## reaction Mo(C6H6)(CO)3* → Mo(cyclo[CCHCHCHCHCH])(CO)3* + H* on Mo(110) precovered with 11.4 O per nm², slab cell with a surface area of 1.75 nm²
optB88-vdW//rev-vdW-DF2 results
remark: the same calculation in rev-vdW-DF2 missed its lab check on clean surfaces' barriers; the layer rearranges into a higher form than its reference, and a lower one may exist; the layer has a lower arrangement that the search missed
activation barrier from the adsorbed reactant: 1.87 eV

## NbCl on the Si-terminated (10-12) surface of NbSi2
rev-vdW-DF2 results
net Bader charge on the adsorbate: 0.50 e
work function change on adsorption (one adsorbate per 1.53 nm²): 0.19 eV
highest harmonic wavenumber of the adsorbate: 383 cm-1

## dissociative electron attachment to gas-phase RuO2Br2 yielding O⁻ and RuOBr2
CCSD(T)//ωB97X-D3(BJ) results
remark: not checked against measurements; some of this molecule's thresholds have a large triples correction; a ground state's spin is unsure; spin-contaminated
thermochemical threshold energy at 0 K: 2.67 eV

## Hf2Si2O5N2 in non-crystalline form, reaction Hf-N + NH3 → Hf-NH2 + H-N of one molecule with one Hf-N bond, single site chosen for low TS energy, bond length: 2.06 Å, attacked Hf coordination: 3 O + 2 N, leaving N coordination: 4 Hf, angles to the bond at that N: 94°, 103°, 136°
r2SCAN+rVV10 results
remark: a learned potential made the glass; other bonds change too; the attacked bond doesn't fully break
zero-point correction to the transition-state energy (relative to the free gas and the empty glass): -0.03 eV
zero-point correction to the reaction energy (from the free gas and the empty glass): 0.08 eV